gaseous GeMe2Cl2, name: dichlorodimethylgermane by binary-encounter-Bethe (BEB) theory on Hartree-Fock orbitals with an ωB97M-V threshold (remark: not checked against measurements) => total ionisation cross section σ_ion for 100 eV electrons 14.2 Å², total ionisation cross section σ_ion for 200 eV electrons 11.0 Å², total ionisation cross section σ_ion for 500 eV electrons 6.32 Å², total ionisation cross section σ_ion for 1000 eV electrons 3.79 Å²
vapor-phase PH(NH₂) splitting into neutral PH and NH₂ fragments by CCSD(T)//ωB97X-D3(BJ) (remark: not checked against measurements; a structure keeps a stray imaginary mode) => bond strength (BDE, 0 K) 3.22 eV
gas-phase GeCl₂Br₂ fragmenting into GeCl₂Br and atomic bromine by PBE0-D3(BJ)//ωB97X-D3(BJ) (remark: not checked against measurements) => bond strength (BDE, 0 K) 3.10 eV
gas-phase reaction between MoO₂I₂ and NH₃ yielding the addition product MoO(NH₂)(OH)I₂ by PBE0-D3(BJ)//ωB97X-D3(BJ) (remark: not checked against measurements) => ΔrH(298 K) 16.1 kJ/mol
aqueous cleavage of the Si-O bond of Si(CH3)2-O in the ring Si(CH3)2O(SiH2O)2 (a cluster model of a low-k organosilicate) by HF, with 3 extra explicit water molecules and 1 M etchant, via an associative route by ωB97M-V/SMD//B3LYP-D4 (remark: this method missed its lab check) => gas-phase electronic component of the free-energy barrier at 25 °C 89.7 kJ/mol, continuum solvation contribution to ΔG‡ at 25 °C -58.5 kJ/mol, vibrational zero-point term in the activation Gibbs energy at T = 25 °C 7.7 kJ/mol, thermal enthalpy component of the free energy barrier at 25 °C -0.2 kJ/mol, −TΔS contribution to ΔG‡ at 25 °C 52.4 kJ/mol
adsorbate-free Co(0001), surface Co atom (bonded to 9 Co, and to O of the adsorbate; 0.1 Å above the adsorbate-free surface's top heavy atom; one of 2 alike) beside intact adsorbed acetylacetone (enol), adsorption density 1.19 nm⁻² by r2SCAN on r2SCAN+rVV10 geometries => atoms-in-molecules (AIM) charge on Co in the ground state 0.16 e, Q_Bader of Co (final state, incl. core-hole charge) 0.03 e, ground-state μ_spin(Co) 1.90 Bohr magnetons, site-resolved Co spin moment after core-hole creation 0.54 Bohr magnetons
non-crystalline Si₃N₄ functionalized with NH₂ at 4.3 groups/nm² and NH at 4.3 groups/nm², O atom (in C4H8O; bonded to C, and to Si of the surface) of reacted butanal (inserted into a surface Si-N bond), adsorption density 0.86 nm⁻² by HSE06 ΔSCF on r2SCAN+rVV10 geometries (remark: not checked against measurements; one small patch, and a learned potential made the glass; the surface is metastable, as it has a lower form; other products may be lower) => core-level O 1s binding-energy shift (relative to O bonded to C in gaseous butanal) -2.92 eV
second intermediate in the aqueous cleavage of the Si-O bond of SiF3-OSi(NH2)3 (a cluster model of silicon oxynitride) by HF2⁻, 3 further explicit waters, etchant at 1 mol/L, associative path; at this point: adduct by ωB97M-V/SMD//B3LYP-D4 => Wiberg bond order (WBO) of the silicon–oxygen bond to the leaving group 0.50, net atomic charge of the silicon centre from intrinsic atomic orbitals 1.96 e, IAO charge q(O) of the leaving atom -1.01 e
gaseous [MgBr2]2, name: magnesium dibromide dimer by binary-encounter-Bethe (BEB) theory on Hartree-Fock orbitals with an ωB97M-V threshold (remark: not checked against measurements) => total ionisation cross section σ_ion for 12 eV electrons 1.09 Å², total ionisation cross section σ_ion for 15 eV electrons 4.47 Å², total ionisation cross section σ_ion for 20 eV electrons 10.1 Å², total ionisation cross section σ_ion for 30 eV electrons 16.1 Å², total ionisation cross section σ_ion for 50 eV electrons 20.0 Å², total ionisation cross section σ_ion for 70 eV electrons 20.0 Å²
H at the coincidence boundary between Ru (0001) and trigonal α-quartz SiO₂ (0001) terminated by O, lowest-energy interstitial site, 1 solute per 0.82 nm², 13:4 surface-cell coincidence, twist 13.9°, SiO₂ strain -0.9% and -0.9% by r2SCAN meta-GGA (remark: not checked against measurements; an idealized interface, with no sites tried inside the SiO2) => energy of the segregated solute minus that of the solute on an interstitial site in bulk Ru -0.67 eV
dissociative attachment process e + MoF₅Cl → F + MoF₄Cl⁻ in the gas phase by r2SCAN-D4//ωB97X-D3(BJ) (remark: not checked against measurements) => thermodynamic threshold energy at 0 K 0.65 eV
ZnInGaO4 [R3m], Ag on Zn's site by HSE06 hybrid DFT => Ag–O nearest-neighbour bond length for charge -1 2.15 Å, off-center displacement of Ag (charge state -1) 0.22 Å
α-cristobalite SiO2(101) with 4.9 single silanols per nm², Hf atom (in C2H7HfO2; bonded to H and 2 O, and to 2 O of the surface) of the adsorbed product of the step O-Hf(OMe)3* → O-HfH(OMe)2* + H2C=O (earlier: Hf(OMe)4 monomer binds at O-H and loses OMe as MeOH), coverage 0.61 per nm² by r2SCAN on r2SCAN+rVV10 geometries (remark: the product may have lower forms) => atoms-in-molecules (AIM) charge on Hf in the ground state 2.48 e, Q_Bader of Hf (final state, incl. core-hole charge) 2.56 e, adsorbate Bader electron gain in the core-hole state (overstates charge transfer) 0.31
sp²-bonded amorphous BN, reaction B-N + NH3 → B-NH2 + H-N of one molecule with one B-N bond, final state of the reaction at one typical site: 1.5 Å bond, attacked B with 3 N neighbors, leaving N with 3 B neighbors, angles to the bond 114° and 115° by r2SCAN+rVV10 (remark: the glass is a bond-switching model; other bonds change too) => interatomic distance from the attacked B center to the leaving-group N 3.07 Å, separation between the B under attack and the incoming molecule's N 1.47 Å, distance between the N of the molecule and the transferred H 3.32 Å, distance of the transferred hydrogen atom from the leaving nitrogen atom 1.02 Å
reactant complex of the gas-phase reaction Al(CH3CH(CH3)O)(CH3)2 + Si(OH)(NH2)3 → Al(OSi(NH2)3)(CH3)2 + CH3CH(CH3)OH, singlet; second reactant: a molecular model of a silanol on nitride; surface modeled: silicon nitride by ωB97X-D3(BJ) => Al-O bond length (bond that breaks during the reaction) 1.77 Å, MBO(Al–O) for the bond broken during the reaction 0.86, H-O bond length (bond that breaks during the reaction) 0.99 Å, MBO(H–O) for the bond broken during the reaction 0.86, aluminum–oxygen distance for the bond that the reaction forms 3.44 Å, Al-O Mayer bond order (bond formed by the reaction) 0.00
CaAu [Cmcm], structure optimized with r2SCAN, axes chosen so that b > c > a by LAK + Boltzmann transport with a constant relaxation time (remark: the same calculation in r2SCAN missed its lab check on Hall coefficients for a constant mean free path; a component's sign depends on the scattering that is assumed) => ordinary Hall effect (OHE) coefficient in a weak a-axis magnetic field at 295 K (negative for electrons) -0.720 ×10⁻¹⁰ m³/C, low-field ordinary Hall constant at 295 K for a field applied along the b direction (positive if hole-like) 0.242 ×10⁻¹⁰ m³/C, ordinary weak-field Hall coefficient at 295 K with the field along the c axis (negative for electron-like carriers) 0.384 ×10⁻¹⁰ m³/C, 295 K ordinary Hall coeff. (low field, avg. over directions, − for electrons, + for holes) -0.031 ×10⁻¹⁰ m³/C
F_O in orthorhombic Hf₀.₅Zr₀.₅O₂ between TiN(111) electrodes with 5.6 extra O per nm², 1.3 Å from the outermost atomic plane of the electrode at interface 2, coordinated by 3 Ti and 1 Zr, 6.3×10¹³ cm⁻² by DFT (PBEsol) (remark: one site in one model) => Bader electron transfer from the defect to the electrode 0.42, Bader partial charge of F -0.84 e
interfacial Si in the Rh(111)/Al₂O₃(0001) coincidence interface (alpha polymorph of Al₂O₃, Al-terminated), lowest-energy interstitial site, 1 solute per 0.75 nm², 3:1 surface-cell coincidence, twist 30°, Al₂O₃ strain -2.2% and -2.2% by r2SCAN meta-GGA (remark: not checked against measurements; an idealized interface, with no sites tried inside the Al2O3; the cell's two interfaces act on each other across the thin layer; the host has moments that may be an artifact) => dopant or impurity segregation energy, bulk Rh substitutional site as zero (negative if trapped) -0.15 eV
cobalt aluminide [Pm3̄m], freestanding 0.8 nm thick membrane with (110) surface orientation, made, 4-atomic-layer slab, ordered F adsorption on the top side at a coverage of 8.9 × 10¹⁴ atoms/cm², conduction along [001] at 300 K by DFT (PBEsol) (remark: not checked against measurements) => conductance per unit width in the ballistic limit (Fermi energy shifted by -0.2 eV) 11.1 G₀/nm, conductance per unit width in the ballistic limit (Fermi energy shifted by -0.1 eV) 10.3 G₀/nm, conductance per unit width in the ballistic limit (Fermi energy shifted by +0.1 eV) 7.85 G₀/nm, conductance per unit width in the ballistic limit (Fermi energy shifted by +0.2 eV) 6.69 G₀/nm
the gas-phase dissociative electron attachment e⁻ + IrF(NH2) → Ir(NH2)⁻ + F by B2GP-PLYP-D3(BJ)//ωB97X-D3(BJ) (remark: not checked against measurements; a ground state's spin is unsure; spin-contaminated) => thermodynamic threshold energy at 0 K 3.71 eV
Ru2Al3 [I4/mmm], off-center N on Ru's site by PBEsol + defect scattering theory (remark: not checked against measurements) => direction-averaged residual resistivity per atomic percent in the dilute limit 52.0 μΩ cm per at.%
LaGaO₃ crystallizing in the ilmenite structure type, R3̄ structure at its equilibrium lattice parameters by HSE06 on r2SCAN+rVV10 geometries (remark: not checked against measurements; the ilmenite-type cell is probably only metastable; the ilmenite-type cell's phonons weren't tested) => computed bandgap 5.38 eV
freestanding (001)-oriented monoclinic Hf₀.₅Zr₀.₅O₂ (P21/c) thin film with a thickness of 6 cation layers, alternating Hf/Zr layers, coverage of 2 HF per 27 Å² surface cell on each side by one-shot HSE06 on r2SCAN+rVV10 orbitals and geometries (remark: not checked against measurements; sensitive to the arrangement of H; the k-mesh can miss a band edge) => electron affinity from the bulk band edge for the surface with the higher vacuum level 3.22 eV, χ (bulk CBM, lower-E_vac side) 1.97 eV
loss of one I atom from adsorbed CH₃I to the Ir(111) surface, leaving CH₃* and I* by harmonic transition-state theory on RPBE//rev-vdW-DF2 => log10 of the forward rate constant in s⁻¹ at 200 °C 5.6, log10 of the forward rate constant in s⁻¹ at 300 °C 6.9, log10 of the forward rate constant in s⁻¹ at 400 °C 7.7, log₁₀(k_−1/s⁻¹), reverse step, per site with θ = 1 for each reacting adsorbate, T = 300 °C -3.0, log10 of the reaction probability per gas-surface collision at 300 °C -6.6
unsupported 8-cation-layer slab model of the (011̄2) surface of α-Al₂O₃ (corundum, R3̄c), indexed with a = 4.8 Å, b = 4.8 Å, c = 13.0 Å, coverage of 1 HF per 24 Å² on each surface by r2SCAN+rVV10 (remark: not checked against measurements; sensitive to the arrangement of H; the k-mesh can miss a band edge) => E_vac − E_VBM averaged over both surfaces 8.14 eV, electron affinity averaged over both surfaces 2.53 eV, computed bandgap (counting any surface states) 5.61 eV
H_i point defect near the interface of a-HfO₂ on a-InGa₃Zn₂O₈, d = 6.0 Å from interface 2 into a-HfO₂, bonding: 1 O (q = +1), 2 Hf (q = -1) by HSE06 hybrid DFT (remark: one site in one model; this method missed its lab check) => a_iso (1H, atom with the most spin, q = 0) 1053.9 MHz
O vacancy near the interface of HfO₂/SiO₂ on Si(110), 0.6 Å into the amorphous SiO2 from interface 2, the first interface of SiO2 with HfO2, at a site bonded to 2 Hf + 1 Si by r2SCAN meta-GGA (remark: one site in one model; one charge is only metastable; not converged with the cell's size; the same calculation in HSE06 missed its lab check) => Et − Ev (+2/+1), Si 1.09 eV
amorphous In-Ga-Zn-O (In:Ga:Zn = 4:2:3), O atom (bonded to 2 In and 2 Ga; 2.85 Å from the defect) at an O vacancy holding one H (charge -1; as H on metal; the missing O was bonded to 3 In and 1 Zn; nearest metals In at 2.2 Å, In at 2.2 Å, Zn at 2.3 Å, In at 2.3 Å and Ga at 3.2 Å) by r2SCAN meta-GGA (remark: such values missed their lab check; a learned potential made the glass; it may ionize in a larger cell; metals trap two of the electrons, and in HSE06 such forms are almost never as stable as charge +1) => electric quadrupole coupling constant C_Q of the O-17 nucleus 3.04 MHz, quadrupolar asymmetry 0.36
SiGe (F-43m) with Tl on 6.25% of the Si sites (1.5×10²¹ cm⁻³), ordered alloy, periodic array of neutral dopants, at the undoped r2SCAN lattice, no spin-orbit coupling by TASK on r2SCAN geometries (remark: not checked against measurements) => number of mobile holes per impurity atom 1
CaAuCd [Pnma], r2SCAN-relaxed structure, b < a < c by r2SCAN with spin–orbit coupling => ⟨vF⟩ 6.47 ×10⁵ m/s
CH₃C(CH₂)NC* dissociation to CH₃C(CH)NC* + H* on the NiSi(111) surface exposing both Ni and Si by harmonic transition-state theory on RPBE//rev-vdW-DF2 (remark: the surface itself rearranges; the barrier may be far too high, as the path may not begin at the reactant's lowest pose) => log10 of the forward rate constant in s⁻¹ at 200 °C -1.0, log10 of the forward rate constant in s⁻¹ at 300 °C 1.6, log10 of the forward rate constant in s⁻¹ at 400 °C 3.4, log₁₀(k_−1/s⁻¹), reverse step, per site with θ = 1 for each reacting adsorbate, T = 300 °C 1.3
reaction MoO2(acac)2* + H* → MoO2(acac)* + Hacac* on Mo(110), Hacac: acetylacetone (enol), acac: acetylacetonate by r2SCAN+rVV10//rev-vdW-DF2 (remark: this method puts whole depositions too far uphill) => ΔrE for separately adsorbed species -0.42 eV